{"compound": "Al3Zr", "space_group": "I4/mmm", "system": "chlorine incorporated on the aluminum sublattice, the 4e Al site, D023 structure", "method": "RPBE", "remark": "not checked against measurements", "formation energy above that of the most favorable Cl site, at the Al-rich extreme where the formation energy of a native defect falls to zero [eV]": 2.04, "formation energy above that of the most favorable Cl site, at the Zr-rich extreme where the formation energy of a native defect falls to zero [eV]": 0.00, "formation energy relative to the most stable Cl site, at the midpoint of the chemical potential range [eV]": 0.41}
{"compound": "a vacancy of Ir in amorphous Ir45Ta55", "system": "mean over sites", "method": "RPBE on r2SCAN geometries", "remark": "not checked against measurements; a learned potential made the glass; only 2 sites gave a value; sites were chosen for an easy hop of the host's atom", "vacancy migration energy by exchange with an adjacent Ir atom [eV]": 0.98}
{"compound": "tetragonal (P42/nmc) Hf0.5Zr0.5O2 with Cr on 12.5% of the cation sites and compensating vacancies on 3.12% of the O sites", "system": "stress-free, one quasi-random Hf14Zr14Cr4O62 cell", "method": "r2SCAN+rVV10", "remark": "the tetragonal cell is distorted, and is tetragonal only on average", "mean Born dynamical charge of Cr [e]": 3.32, "mean Born dynamical charge of Hf [e]": 5.26, "mean Born dynamical charge of Zr [e]": 5.30, "mean Born dynamical charge of O [e]": -2.60}
{"compound": "Mn at the coherent interface of Cu(111) with two sheets of h-BN", "system": "one solute atom per 0.66 nm², matched at 1:1 surface cells, rotated by 0°, BN strained by 0.7% and 0.7%", "method": "rev-vdW-DF2", "remark": "the same calculation in r2SCAN missed its lab check; an idealized interface, with no sites tried inside the BN", "free-surface minus interface segregation energy per solute atom (Rice-Wang, negative = embrittling), with the solute on the Cu fracture surface [eV]": -0.02}